Calculated properties

Calculations on orthorhombic Al6 Co1(110) (space group Cmcm, #63) (spin-paired calculation) with r²SCAN yield a surface energy of 1.08 J/m².
With a calculation of effective masses (r2SCAN on HSE06+D3's structure, without spin-orbit coupling), we obtain for monoclinic Ga2 Te5 (space group C2/m, #12) a distance from the electrons' edge to the other spin's of 0.00 eV, an electrons' distance to the next band at their edge of 0.33 eV, a holes' least distance to the next band, among the states near their edge of 0.24 eV, a hole mass in the lightest direction of 0.17 mₑ, a hole mass in the heaviest direction of 2.10 mₑ and a distance from the holes' edge to the other spin's of 0.00 eV.